Computed values

Within r2SCAN+rVV10, FeNbTe3 (space group P2_1/m) is found to have a maximum spin moment within an atomic sphere of 2.85 μB.